We ran PBEsol on r2SCAN geometries on the model's only Ti atom bonded to three N in the electrode in a stack of monoclinic HfO2(001) between TiN(111) electrodes (remark: atoms' shifts narrowly missed their lab check; one small model of the interface) and found that its Ti 2p binding-energy shift in the initial-state approximation with respect to the mean peak position in the electrode interior is -0.48 eV.
When the model's only Ti atom bonded to four N and two O in the electrode in a stack of monoclinic ZrO2(010) slab contacted on both sides by TiN(001), with a surplus of 5.5 O atoms nm⁻² is calculated with PBEsol on r2SCAN geometries (remark: atoms' shifts narrowly missed their lab check; one small model of the interface), the Ti 2p binding-energy shift in the initial-state approximation with respect to the mean peak position in the electrode interior is 1.08 eV.